DFT results

| crystal | symmetry | method | remark | result | lab value |
|---|---|---|---|---|---|
| GeSbO2I | I4mm | r2SCAN | doubtful | mh* (harmonic average over directions) 0.614 m_e | - |
| PbAs2S4 | R-3m | r2SCAN+rVV10+SOC | - | mh* (harmonic average over directions) 0.490 m_e | - |
| Mn2GeS4 | I-42m | r2SCAN | doubtful: it relaxed to a cell whose proportions differ from the given one's by over 8% | mh* (harmonic average over directions) 2.172 m_e; Hill shear modulus 15.55 GPa; E_Hill 40.79 GPa; largest on-site spin moment 4.264 μB; ν_VRH 0.312 | Mn2GeS4 (orthorhombic, Pnma): ordered moment = 4.7 μB (for Mn, 4.2 K) |
| Rb2SrSe2O8 | R-3m | PBEsol | doubtful | mh* (harmonic average over directions) 4.329 m_e | - |